First-principles data

1. cesium tetrathioantimonate (Cs3SbS4) [Cmc2_1]: HSE06 theoretical band gap 3.50 eV